{"formula": "reaction Al(C2H5)(hfac)* → Al(C2H5)* + hfac* on Al/Cu-terminated θ-CuAl2(101)", "case": "hfac: hexafluoroacetylacetonate", "xc": "r²SCAN+rVV10//rev-vdW-DF2", "remark": "this method puts whole depositions too far uphill; the surface itself rearranges", "reaction energy (each species adsorbed separately) [eV]": 0.82}
{"formula": "CCH2CHCC(ads) → CCHCHCC(ads) + H(ads) on the Ir(100) surface", "xc": "optB88-vdW//rev-vdW-DF2", "remark": "not checked against measurements", "reaction energy (each species adsorbed separately) [eV]": -0.06}